Compound  System  Method  Remark  Total energy difference with respect to the wurtzite phase [meV per formula unit]
zinc blende AlN with Mg on 25% of the cation sites and Mo on 8.33% of the cation sites  stress-free, one quasi-random Al32Mg12Mo4N48 cell  LDA  not checked against measurements  6.0
Zr-substituted GaN in the rocksalt structure (cation-site occupancy: 18.8% Zr, 6.25% compensating vacancies)  fully relaxed, single Ga36Zr9N48 SQS  r2SCAN+rVV10  this method missed its lab check  436.0